DFT results

Task: estimate the r2SCAN+rVV10 result for Li3Sn2Cl7 [#1].
Answer: cell volume per atom 22 A^3/atom